DFT results

HISS+SOC predicts that the As2BaMgSr (010) surface [Cmc2_1] (slab thickness = 17.3 Å) has an E_vac − E_VBM of 3.08 eV.
r²SCAN+SOC predicts that the hexagonal BiK3 (0001) surface [P6_3/mmc] (slab thickness = 10.9 Å) has an E_vac − E_VBM of 2.14 eV.
HSE06 hybrid DFT gives the (110) surface of NbSeI [F-43m] (9.4 Å film) an E_vac − E_VBM of 5.10 eV.
HSE06 hybrid DFT predicts that the Ra2Si (110) surface [Fm-3m] (slab thickness = 11.4 Å) has an E_vac − E_VBM of 2.48 eV.
HSE06+D3(BJ) gives a sheet of Pt2SSe5V [Cm] (1-layer) (remark: doubtful: this k-mesh is coarse for a metal) an E_vac − E_VBM of 5.85 eV.
DFT (PBEsol) gives the Cl3MnNa (10-11) surface [R-3] (slab thickness = 10.8 Å) an E_vac − E_VBM of 5.20 eV.
HSE06 hybrid DFT predicts that the (11-20) surface of GaAl3N2P2 [P3m1] (5.2 Å film) has an E_vac − E_VBM of 5.91 eV.
HISS predicts that the BCuSSe (010) surface [Cc] (slab thickness = 10.8 Å) has an E_vac − E_VBM of 6.31 eV.
rVV10 predicts that a sheet of SbS2 [C2/m] (4 layers) has an E_vac − E_VBM of 4.94 eV.
HSE06+D3 predicts that a sheet of AlPS4 [C2/m] (2-layer-thick film) has an E_vac − E_VBM of 6.84 eV.
HSE06 hybrid DFT predicts that the CdPb2STe2 (11-20) surface [P-3m1] (slab thickness = 6.5 Å) has an E_vac − E_VBM of 4.89 eV.
HSE06 hybrid DFT predicts that the HNSr (110) surface [Cmcm] (slab thickness = 12.0 Å) has an E_vac − E_VBM of 3.42 eV.
DFT (PBEsol) predicts that the LiNa2PSe4 (100) surface [I-4] (slab thickness = 3.6 Å) has an E_vac − E_VBM of 5.53 eV.
r²SCAN+rVV10 gives the Cu2S3Zr (001) surface [C2/m] (slab thickness = 19.2 Å) an E_vac − E_VBM of 4.81 eV.
HSE06 hybrid DFT predicts that the (11-20) surface of Rb2HfF6 [P-3m1] (6.1 Å film) has an E_vac − E_VBM of 9.56 eV.
HSE06 hybrid DFT gives the (100) surface of Cd5SSe4 [I-4] (14.3 Å film) an E_vac − E_VBM of 6.17 eV.
WC gives the S2SnSr (100) surface [Pmn2_1] (slab thickness = 4.1 Å) an E_vac − E_VBM of 4.45 eV.
HSE06 hybrid DFT gives the ordered Mg0.5Cd0.25Zn0.25O (100) surface [I-42m] (slab thickness = 9.4 Å) an E_vac − E_VBM of 6.89 eV.
r2SCAN meta-GGA predicts that the CLiNS (010) surface [Pnma] (slab thickness = 7.3 Å) (remark: doubtful: the cells may differ in a second way, such as a distortion that only some of them made, so their differences needn't come from the stated change) has an E_vac − E_VBM of 6.62 eV.
r²SCAN+D3(BJ) predicts that a sheet of ordered PtSe1.4Te0.6 [Cm] (1-layer) (remark: doubtful) has an E_vac − E_VBM of 5.69 eV.
r2SCAN meta-GGA predicts that the ordered Mg0.5Cd0.5Te (110) surface [Pmn2_1] (slab thickness = 11.9 Å) has an E_vac − E_VBM of 5.82 eV.
HISS gives the (100) surface of AgSbS2 [Pnma] (15.4 Å film) an E_vac − E_VBM of 6.38 eV.
HSE06 hybrid DFT predicts that the HgSnTe4Tl2 (100) surface [I-42m] (slab thickness = 12.6 Å) has an E_vac − E_VBM of 5.59 eV.
LAK gives the orthorhombic N2SnZn (100) surface [Pna2_1] (slab thickness = 8.8 Å) an E_vac − E_VBM of 5.17 eV.